First-principles data

crystal; space group; case; method; remark; result
tetragonal SrCrO₂; P4/mmm; (100) in-plane biaxial strain of +2%, no out-of-plane cell relaxation; r²SCAN; -; "max. atomic spin moment ms 3.399 μ_B; strain energy 8.509 meV/atom; half-trace of the in-plane stress tensor (compression negative) 5.066 GPa"
TlFeCl6; R-3; spins parallel; LDA+U; -; max. atomic spin moment ms 3.921 μ_B
CoIn2SiO6; R3; -; HSE; -; max. atomic spin moment ms 2.722 μ_B
SrRuFeO6; P-31c; -1.5% biaxial strain in the (0001) plane; HSE; -; "max. atomic spin moment ms 2.684 μ_B; half-trace of the in-plane stress tensor (compression negative) -4.115 GPa"
rhombohedral MnBO₃; R3̄c; in the YbBO₃ lattice; HSE; -; max. atomic spin moment ms 4.276 μ_B
monoclinic Gd₃SbO₃; C2/m; at a pressure of 5 GPa; HISS; not the ground state; max. atomic spin moment ms 6.923 μ_B
tetragonal DyCuOSe; P4/nmm; -; HSE; -; max. atomic spin moment ms 4.915 μ_B
monoclinic Sr₂UCu₂S₅; C2/m; +3% [001] uniaxial strain, lateral dimensions fixed; GGA-PBEsol; -; "max. atomic spin moment ms 1.749 μ_B; strain energy 5.994 meV/atom; tension-positive uniaxial stress 3.020 GPa"